crystal  system  method  remark  result
amorphous Si<sub>3</sub>N<sub>4</sub> with NH<sub>2</sub> and NH surface densities of 4.3 and 4.3 nm⁻²  etch step (*N)2(*NH)Si(NH2) + HF(g) + HF(g) → (*N)2SiF(NH2)···*NH2 + HF(g) (HF adding across the Si-N back bond (to *NH), with a second HF as the proton's relay), reactive Si, pre-reaction Si–N bond lengths 1.71, 1.71, 1.81, 1.85 Å, 1.16 nm² supercell  HSE06-D3(BJ)//r²SCAN+rVV10  not checked against measurements; a proton is already shared or passed in the adsorbed state; one patch of a glass that a learned potential made; one site of one small amorphous model; the surface is metastable, as it has a lower form  co-adsorption energy of the two reactant molecules (negative if bound) -1.78 eV
Ge(111) with a monolayer of H (one on each outermost Ge atom)  etch step (*Ge)SiH(OH)2 + HF(g) + H2O(g) → *GeH + H2O(g) + SiHF(OH)2(g) (HF breaking the last Si-Ge back bond, with H2O as the proton's relay), cell area 1.25 nm²  HSE06-D3(BJ)//r²SCAN+rVV10 with a ωB97M-V cluster correction  not checked against measurements  co-adsorption energy of the two reactant molecules (negative if bound) -1.01 eV; reaction energy ΔE<sub>r</sub> (free reactants → free products) -1.21 eV; ΔE (separated reactants → adsorbed products) -1.88 eV; total desorption energy of the two gaseous products 0.67 eV
a-SiO<sub>2</sub> with 4.1 OH/nm²  etch step (*O)2Si(OH)2 + HF(g) + H2O(g) → (*O)SiF(OH)2 + *OH + H2O(g) (HF breaking the Si-O back bond, with H2O as the proton's relay), Si site with initial Si–O bond lengths of 1.60, 1.63, 1.64 and 1.64 Å, cell area 1.45 nm²  r²SCAN+rVV10  not checked against measurements; one patch of a glass that a learned potential made; one site of one small amorphous model; the surface is metastable, as it has a lower form  co-adsorption energy of both molecules before reaction (negative if bound) -1.41 eV; reaction energy ΔE = E(separated products) − E(separated reactants) -0.58 eV; overall reaction energy at the most favorable site found, separated reactants to separated products -0.83 eV; ΔE<sub>rxn</sub> (separated reactants → adsorbed products, before desorption) -1.25 eV